Simulation summary

GGA-PBEsol predicts that a neutral Si vacancy in Fe13Si3 [Pm-3m] (32-atom cell) has an average nearest-neighbor outward relaxation at the defect site of -0.089 Å and a largest host-atom relaxation distance of 0.090 Å.

WC predicts that neutral C at an interstitial site in CoV₅ [Cmmm, #65] (Co-rich environment, 36 atoms per supercell) (remark: doubtful: it includes the strain energy of another functional's geometry) has an E_f of -0.8 eV.

HISS predicts that a Sb substitutional on Se (site 2 of 2) in ordered Mg₀.₅Cd₀.₅Se₀.₇₅Te₀.₂₅ [C2, #5] (1/12 substitution) (remark: doubtful) has a theoretical widest gap in the density of states around E_F of 1.135 eV, a net spin magnetisation per cell of 1 Bohr magnetons and a max. atomic spin moment m_s of 0.360 Bohr magnetons.

r2SCAN-L predicts that ordered Ba₀.₅Sr₀.₅ [I4₁/amd, #141] (remark: doubtful: it includes the strain energy of another functional's geometry) has an enthalpy of formation of 0.0 eV per atom.

r²SCAN predicts that Al₂Co₃Si [P4/mmm, #123] has a net magnetization of 0.2 μ_B/atom.

MS-B86bl gives Zn₃IrNi₂La₃ [P6̄, #174] an electronic density of states near the Fermi level (within about 0.4 eV) of 0.630 states/eV per atom and a mixing energy relative to LaIrZn and LaNiZn in the P6̄2m structure of -8.530 meV atom⁻¹.

LDA+U gives the (010) face of WHfMn₂O₈ [Cmmm, #65] (d_slab = 10.5 Å) (remark: not the ground state; doubtful: it includes the strain energy of another functional's geometry) a specific surface energy of 0.4 J/m².

EAM (force field) predicts that the (001) face of W₆Ta [I4/mmm, #139] (d_slab = 11.1 Å) has a specific surface energy of 3.0 J/m².

r²SCAN gives Cr₂La₃N₆ [I4/mmm, #139] a theoretical band gap of 0.0 eV.

AM05 gives a Ca substitutional on W in triclinic WCuO₄ (1/4 substitution) (remark: not the ground state) a theoretical gap between the highest occupied and lowest unoccupied levels of 0.000 eV.

GGA-PBEsol gives the (110) face of InAuSb [F4̄3m, #216] (d_slab = 4.7 Å) a theoretical band gap of 0.0 eV.

HLE16 gives ordered Al₀.₅Ga₀.₅Te₀.₂₅Se₀.₂₅S₀.₅ [Cm, #8] (remark: doubtful) an average electron effective mass of 0.39 m₀.

PET-OMat-S (machine-learned potential) gives Pb₃S₂I₂ [C2/m, #12] a Voigt–Reuss–Hill shear modulus of 6.47 GPa, a VRH-averaged elastic modulus E of 16.90 GPa, a polycrystalline Poisson's ratio ν (Hill average) of 0.307, a longitudinal wave velocity of the polycrystalline aggregate of 1.954 km s⁻¹, a transverse sound velocity v_t of the polycrystalline aggregate of 1.031 km s⁻¹ and a Debye temperature derived from elastic moduli of 103.3 K.

optB86b-vdW predicts that A15 Nb₃Si has an electronic density of states near the Fermi level (within about 0.4 eV) of 1.096 states/eV per atom.

LDA predicts that a Bi substitutional on Te (4-fold site) in Sc₄GeTe₄ [C2/m, #12] (1/24 substitution) has an electronic density of states near the Fermi level (within about 0.4 eV) of 0.233 states/eV per atom.

r2SCAN+rVV10 predicts that a Bi substitutional on Te (site 3 of 3) in ordered PbSe₀.₅Te₀.₅ [Pm, #6] (1/6 substitution) has a substitution energy E_sub of 1.5 eV.